At the HSE06+D3(BJ) level, ZrTi2Sn2S10 [C2/m] shows a theoretical smallest direct gap of 1.543 eV and a hole mass (harmonic mean over directions) of 0.839 m_e.

At the HISS level, As1 Bi1 Te3 [P2₁/m] shows a theoretical smallest direct gap of 1.201 eV and a hole mass (harmonic mean over directions) of 0.450 m_e.

At the SCAN+rVV10 level, Cd2 Hg2 Mg1 Te5 [Imm2] shows a theoretical smallest direct gap of 0.372 eV.

According to GW (G0W0@PBEsol), LaTlI [P-3m1] has a theoretical smallest direct gap of 1.444 eV.

At the HISS level, the (112̄0) surface of ordered In₀.₇₅Al₀.₂₅As [P3m1] (6.3 Å slab) shows a theoretical smallest direct gap of 1.834 eV.

According to HISS+SOC, the (100) surface of Cs1 Cu1 Se1 [Cmcm] (10.9 Å slab) has a theoretical smallest direct gap of 2.146 eV.

According to r2SCAN+rVV10, a two-dimensional crystal of Hf1 Se3 Sn1 [P2₁/m] (layer count 1) has a theoretical smallest direct gap of 0.706 eV.

According to HSE06+D3, a two-dimensional crystal of Hf1 S4 Sn1 [C2/c] (layer count 1) has a theoretical smallest direct gap of 2.169 eV and a hole mass (harmonic mean over directions) of 0.483 m_e.